Computed values

r²SCAN predicts that the (11-20) facet of Ba2CLi2S [P-6m2] (4.1 Å thick film) has an average nearest-neighbor distance of 2.425 Å, a height difference between the highest and lowest nuclei in the film of 2.658 Å and a smallest interatomic separation of 2.158 Å.

PBE predicts that the (10-10) facet of As2Cu4Sr [R-3m] (4.9 Å thick film) has an average nearest-neighbor distance of 2.509 Å, a height difference between the highest and lowest nuclei in the film of 4.872 Å and a smallest interatomic separation of 2.314 Å.

PBE+D3(BJ) gives a sheet of WMoSe4 [Pmmn] (1 layer) an average nearest-neighbor distance of 2.532 Å, a distance between the outermost atomic planes of 3.360 Å, a unit-cell edge length a of 3.284 Å and a unit-cell edge length b of 5.690 Å.

PBE predicts that the (001) surface of HfPdSi [Pnma] (3.8 Å film) has an average nearest-neighbor distance of 2.491 Å, a height difference between the highest and lowest nuclei in the film of 2.189 Å and a smallest interatomic separation of 2.385 Å.

PBEsol predicts that the (110) surface of ZrTiSi4 [F222] (4.2 Å film) has an average nearest-neighbor distance of 2.463 Å, a height difference between the highest and lowest nuclei in the film of 3.014 Å and a smallest interatomic separation of 2.390 Å.

PBE predicts that the (11-20) facet of AuInSb2 [R3m] (6.8 Å thick film) has an average nearest-neighbor distance of 2.717 Å, a height difference between the highest and lowest nuclei in the film of 5.530 Å and a smallest interatomic separation of 2.638 Å.

PBE gives the (100) facet of O4RuW [Cmmm] (10.2 Å thick film) an average nearest-neighbor distance of 1.929 Å, a height difference between the highest and lowest nuclei in the film of 9.800 Å and a smallest interatomic separation of 1.800 Å.

PBEsol gives the (100) facet of CCrNb [P4/nmm] (4.6 Å thick film) (remark: doubtful) an average nearest-neighbor distance of 1.992 Å, a height difference between the highest and lowest nuclei in the film of 3.136 Å and a smallest interatomic separation of 1.903 Å.

PBE gives the (100) facet of CuO3Sr2 [Immm] (7.1 Å thick film) an average nearest-neighbor distance of 2.087 Å, a height difference between the highest and lowest nuclei in the film of 5.400 Å and a smallest interatomic separation of 1.931 Å.

PBE predicts that the (010) facet of O3TiZn [Pna21] (10.2 Å thick film) has an average nearest-neighbor distance of 1.894 Å, a height difference between the highest and lowest nuclei in the film of 9.239 Å and a smallest interatomic separation of 1.742 Å.

PBE+D3(BJ) predicts that a 2D sheet of BiSbSeTe2 [R3m] (2 layers thick) has an average nearest-neighbor distance of 3.013 Å, a distance between the outermost atomic planes of 17.05 Å and an average interlayer spacing of 9.899 Å.

PBEsol gives the (001) facet of BaHfLa2O6 [P21/c] (17.4 Å thick film) an average nearest-neighbor distance of 2.183 Å, a height difference between the highest and lowest nuclei in the film of 16.93 Å and a smallest interatomic separation of 2.009 Å.

r²SCAN gives the (010) facet of As3Ga2In [Imm2] (18.7 Å thick film) an average nearest-neighbor distance of 2.474 Å, a height difference between the highest and lowest nuclei in the film of 17.13 Å and a smallest interatomic separation of 2.424 Å.

PBE predicts that the (110) facet of chalcopyrite CuGaSe2 [I-42d] (8.0 Å thick film) has an average nearest-neighbor distance of 2.394 Å, a height difference between the highest and lowest nuclei in the film of 6.749 Å and a smallest interatomic separation of 2.344 Å.

PBEsol predicts that a sheet of WVSeS3 has an average nearest-neighbor distance of 2.372 Å, a distance between the outermost atomic planes of 3.179 Å, a unit-cell edge length a of 3.178 Å, a unit-cell edge length b of 5.509 Å, an average nearest-neighbor distance around S (CN = 3) of 2.358 Å and an average nearest-neighbor distance around Se (CN = 3) of 2.509 Å.

PBEsol gives the (110) facet of O4RuTi [I41md] (4.6 Å thick film) an average nearest-neighbor distance of 1.819 Å, a height difference between the highest and lowest nuclei in the film of 4.314 Å and a smallest interatomic separation of 1.798 Å.